Computed values

A C atom (in C9H24HfN3; bonded to 3 H and N; one of 3 alike) of the adsorbed product of the step O-H* + Hf(NEtMe)4 → O-Hf(NEtMe)3* + HNEtMe on chlorinated α-Al2O3(0001), with 5.1 terminal Cl and 5.1 bridging OH per nm² (coverage 0.73 per nm²) was studied in PBEsol ΔSCF on r2SCAN+rVV10 geometries (remark: not checked against measurements; the product may have lower forms), where its core-level C 1s binding-energy shift relative to C bonded to 3 H and N in gaseous Hf(NEtMe)4, a mean over 4 such atoms equals 1.23 eV.
Within rev-vdW-DF2, a bilayer of BiTeCl (Te-Bi-Cl from the bottom) midway between AbC AcB and AbC BaC stacking (stacking sequence read from the bottom up, capital letters denote anions) (remark: not checked against measurements; sensitive to the choice of valence shells) is found to have a total energy relative to the AbC AcB stacking of 18.15 meV per unit cell and a vertical distance between the nearest atomic planes of adjacent layers of 3.151 Å.
An Al_Si center in beta-silicon nitride (neutral charge state with 1 unpaired electron) was studied in r2SCAN meta-GGA, where its Al displacement from the ideal lattice site equals 0.06 Å.
The recoil ejection of Mo from the surface of (110)-oriented molybdenum with 4.8 × 10¹⁴ chlorine atoms/cm² added to its bare surface (single MD trajectory, 9.989 eV outward normal recoil of Mo (10 Mo-Mo, 2 Mo-Cl surface bonds, depth 1.82 Å below the top atom), cell area 0.84 nm², 0 K) was studied in r2SCAN molecular dynamics, where its restoring force on the molybdenum atom at t = 13.31 fs equals 5.39 eV/Å, its restoring force on the molybdenum atom at t = 25.01 fs equals 5.42 eV/Å, its restoring force on the molybdenum atom at t = 42.11 fs equals 2.31 eV/Å, its restoring force on the molybdenum atom at t = 62.17 fs equals 1.85 eV/Å, its restoring force on the molybdenum atom at t = 85.78 fs equals 1.64 eV/Å and its restoring force on the molybdenum atom at t = 112.5 fs equals 1.27 eV/Å.
CH3CHI on the (111) surface of rhodium precovered with 6.0 chlorine atoms per nm² (periodic surface cell of 1.01 square nanometres) was studied in optB88-vdW//rev-vdW-DF2 (remark: the same calculation in rev-vdW-DF2 missed its lab check on clean surfaces), where its formation energy E_f with respect to gaseous CH4, HI and H2 equals 0.73 eV.
C_B–H_i in c-boron nitride (charge -1, spin 1/2, about Cs symmetry, nucleus: C with 1 H at 1.03 Å and 2 N at 1.44 Å, part of the defect and with the most spin) was studied in r2SCAN on HSE06 geometries (remark: this charge is never the stable one), where its spin density integrated over the atom's Voronoi cell equals 0.446 electrons.
Within r2SCAN+rVV10, wurtzite ZnO with tin substituted on 2.08% of cation sites and a compensating cation-vacancy concentration of 2.08% of cation sites (unstressed, disorder represented by a single Zn46SnO48 quasirandom cell) is found to have an average Born effective charge of Zn perpendicular to the c axis of 2.09 e, a mean transverse (Born) effective charge Z*T of Zn for displacement and polarization along c of 2.13 e, an average Born effective charge of Sn perpendicular to the c axis of 3.35 e, a mean transverse (Born) effective charge Z*T of Sn for displacement and polarization along c of 3.88 e, an average Born effective charge of O perpendicular to the c axis of -2.07 e and a mean transverse (Born) effective charge Z*T of O for displacement and polarization along c of -2.12 e.
Within r2SCAN ΔSCF on r2SCAN+rVV10 geometries, a C atom (bonded to N and 3 C; one of 2 alike) of intact adsorbed SiH2(NHtBu)2 on fluorinated (-111) face of monoclinic-phase HfO2 carrying 18.3 fluorine atoms per square nanometer (coverage 0.76 × 10¹⁴ cm⁻²) (remark: not checked against measurements; the surface is metastable, as it has a lower form; a bond of the surface opens) is found to have a core-level C 1s binding-energy shift (relative to C bonded to N and 3 C in gaseous SiH2(NHtBu)2) of 0.02 eV, an initial-state part of the C 1s shift (relative to C bonded to N and 3 C in gaseous SiH2(NHtBu)2) of 0.85 eV and a final-state (screening) part of the C 1s shift (relative to C bonded to N and 3 C in gaseous SiH2(NHtBu)2) of -0.83 eV.
The band of the bend of NH bonded to three Ta (mixed with the symmetric Ta-N stretch of NH bonded to three Ta; the 2nd highest in wavenumber of 3 such; 10 modes per cell) on θ-TaN(0001), with a full layer of NH in the places of the next N (0.9 nm² cell) was studied in r2SCAN+rVV10 (remark: not checked against measurements; an idealized termination), where its IR intensity per cell from the dynamic dipole normal to the surface equals 0.0 km/mol.
Within DFT (PBEsol), As_i migration in rhombohedral lanthanum aluminate (path: the lowest for long-range travel, charge -1) (remark: rough, as the host's stress is far from linear; depends on the cell's size; a rival form or path lies close; not checked against measurements) is found to have a volume of migration, defined as +∂Em/∂p of 7.2 Å^3, a strain derivative of the migration barrier for biaxial strain in the (001) plane (tensile positive) of -80 meV/%, a min. dE_m/dε over orientations (uniaxial stress ∥ [100], tensile ε > 0) of -171 meV/% and a maximum strain derivative of the migration barrier over orientations, uniaxial stress along [100] (tensile strain positive) of 71 meV/%.
Within RPBE//rev-vdW-DF2, CH3O adsorbed on Ru(0001) precovered with 9.8 O per nm² (1.02 nm² cell) (remark: the same calculation in rev-vdW-DF2 missed its lab check on clean surfaces) is found to have a formation energy E_f with respect to gaseous CH4, H2O and H2 of 1.54 eV and a weakening of adsorption relative to the clean surface (positive if weaker) of 0.36 eV.
Within r2SCAN on HSE06 geometries, an Ag_Mg center in magnesium oxide (charge 0, spin 1/2, about D4h symmetry, nucleus: Ag with 6 O at 2.14 to 2.26 Å, part of the defect and with the most spin) (remark: transition-metal guests' couplings missed their lab check; the orbital term is left out, and may be large) is found to have an isotropic hyperfine coupling constant of ¹⁰⁷Ag of 85.3 MHz and a silver-107 anisotropic hyperfine interaction parameter b (with A∥ = a + 2b) of -32.3 MHz.
ZrO2:(Ca,W) in the polar Pca2₁ phase, on 3.12% and 3.12% of cation sites respectively (unstressed, disorder represented by a single Zr30CaWO64 quasirandom cell) was studied in HSE06 hybrid DFT (remark: not checked against measurements), where its mean optical dielectric constant equals 4.69.
Within harmonic transition-state theory on RPBE//rev-vdW-DF2, the reaction CO* → C* + O* on Co/Si-terminated CoSi(100) precovered with 3.4 CO per nm² (1.17 nm² cell) is found to have a log10 k_fwd (s⁻¹) at 200 °C of -19.1, a log10 k_fwd (s⁻¹) at 300 °C of -13.7, a log10 k_fwd (s⁻¹) at 400 °C of -9.9 and a log10 of the unblocked reaction probability per gas-surface encounter at 300 °C (no blocking by the layer) of -15.0.
Within LAK + defect scattering theory, an added Al atom in Ni5Al3 (space group Cmmm) (having taken the site of one Ni, which it pushed off, with the a axis shorter than b) (remark: not checked against measurements; less reliable, as a host atom has left its site; may depend on the cell's size) is found to have a Δρ0,avg/c in the dilute limit of 51.8 μΩ cm per at.%.
Within r2SCAN on HSE06 geometries, F_O–Y_Zr in monoclinic zirconia (space group P21/c) (charge +1, spin 1/2, on the O site with 3 Zr at a mean 2.09 Å, about C1 symmetry, nucleus: Zr with 7 O at 2.05 to 2.28 Å, 2.18 Å from the atom with the most spin) (remark: the isotropic part is numerically unsure by about 3 MHz; the isotropic part lacks core polarization; in a test radical the isotropic part was over 25% off the all-electron value) is found to have an isotropic hyperfine parameter a for zirconium-91 of 8.86 MHz.